Calculated properties

* α-cristobalite SiO2(101) with 4.9 single silanols per nm², band of the Si-O stretch of OH bonded to Si (mixed with the motion of the slab's own bonds; one mode per cell) at the reacting site after the step O-HfCl3* + H2 → O-HfHCl2* + HCl (earlier: HfCl4 binds at O-H and loses Cl as HCl), 1.6 nm² cell: GGA-PBEsol (remark: such values missed their lab check in r2SCAN+rVV10; the product may have lower forms) harmonic wavenumber 919 cm-1